We ran r2SCAN+rVV10 on Ba2Se3 in Cmc21, no. 36 and found that its distance to the next valence band is 0.08 eV.
We ran r2SCAN+rVV10 on ZrSnTe3 in Pnma, no. 62 and found that its distance to the next valence band is 0.00 eV.
When Rb2In2B2P4O16(OH)2 in P-1, no. 2 is calculated with r²SCAN, the distance to the next valence band is 0.03 eV.
When CsBeAs in C2/m, no. 12 is calculated with r2SCAN+rVV10, the distance to the next valence band is 0.39 eV.
We ran r2SCAN+rVV10 on NbH10C4OS2Cl3 in P1, no. 1 and found that its distance to the next valence band is 0.51 eV.
When RbCu3Sc2S5 in Cmcm, no. 63 is calculated with r²SCAN, the distance to the next valence band is 0.05 eV.
We ran r²SCAN on LiMgP in Pnma, no. 62 and found that its distance to the next valence band is 0.00 eV.
When Ca2LaTaN4 in Pmn21, no. 31 is calculated with r²SCAN, the distance to the next valence band is 0.06 eV.
When K2ZrS4 in Pbca, no. 61 is calculated with r2SCAN+rVV10, the distance to the next valence band is 0.00 eV.
When SnAt2 in P63mc is calculated with r2SCAN+rVV10, the distance to the next valence band is 0.75 eV.
When Na2MgGaF7 weberite is calculated with r²SCAN, the distance to the next valence band is 0.00 eV.
When Rb2AgCdCl5 in Cmc21, no. 36 is calculated with r2SCAN+rVV10, the distance to the next valence band is 0.00 eV.
We ran r²SCAN on CuPaS3 in Cmcm, no. 63 and found that its distance to the next valence band is 0.53 eV.
We ran r²SCAN on AlSnAsO6 in P-31c and found that its distance to the next valence band is 0.01 eV.
When Rb2YBiTe4 in P2/m, no. 10 is calculated with r2SCAN+rVV10, the distance to the next valence band is 0.00 eV.
When Sm(CN2)Cl in P21/m, no. 11 is calculated with r²SCAN, the distance to the next valence band is 0.02 eV.